Computed values

Crystal	Symmetry	Case	Theory	Remark	Result
MnFe3Al2	Cmmm	-	optB86b-vdW+SOC	-	mean density of states in a window of roughly ±0.4 eV centred on E_F 1.099 states/eV per atom; maximum local spin moment 1.613 μ_B; maximum on-site orbital magnetic moment (absolute value) 0.006 μ_B
CaTlSbCl₆	P312	-	r²SCAN	-	formation energy -1.62 eV per atom
Fe₂PbO₄	Fd3̄m	-	GGA-PBEsol	not the ground state	maximum local spin moment 3.720 μ_B; isotropic Poisson ratio (VRH) 0.435; aggregate compressional wave velocity V_P 4.688 km s⁻¹; isotropic aggregate V_S 1.585 km s⁻¹; Θ_D (elastic) 230.7 K
CaMg₅As₄	P3̄m1	ε_biax = -1.5% in the (101̄0) plane	HSE12	-	frequency of the lowest Γ-point optical mode (negative values denote imaginary frequencies) 65.25 cm^-1